Simulation summary

formula & symmetry & theory & result \\
\hline
La2CrB10 & Pbam & r²SCAN & Vzz(La) 3.56 ×10²¹ V/m²; (Vxx − Vyy)/Vzz at the La site 0.83; La quadrupolar coupling magnitude 17.7 MHz; frequency of the uppermost La NQR line 3.52 MHz; Vzz(Cr) -4.11 ×10²¹ V/m²; (Vxx − Vyy)/Vzz at the Cr site 0.16 \\
Y2PtSi & P21/m & r²SCAN & Vzz(Si) 0.95 ×10²¹ V/m²; (Vxx − Vyy)/Vzz at the Si site 0.87 \\
Cs3KAu6S5 & P31m & r2SCAN+rVV10 & Vzz(Cs) 4.55 ×10²¹ V/m²; (Vxx − Vyy)/Vzz at the Cs site 0.91; Cs quadrupolar coupling magnitude 0.377 MHz; frequency of the uppermost Cs NQR line 0.074 MHz; Vzz(K) -1.42 ×10²¹ V/m²; (Vxx − Vyy)/Vzz at the K site 0.00 \\
Pb2VO(AsO4)2 & P21/c & r2SCAN+U & Vzz(V) 3.54 ×10²¹ V/m²; (Vxx − Vyy)/Vzz at the V site 0.34; V quadrupolar coupling magnitude 4.44 MHz; frequency of the uppermost V NQR line 0.941 MHz \\